substitutional C on the O site plus added F near the a-SiO2/a-InGaZnO4 heterointerface (interface model 2), 1.9 Å into the amorphous InGaZnO4 from interface 1 | HSE (remark: one site in one model; shallow levels aren't counted; includes a wider rearrangement of the stack; its depth differs with its charge) | stable charge across the gap of amorphous InGaZnO4 5 e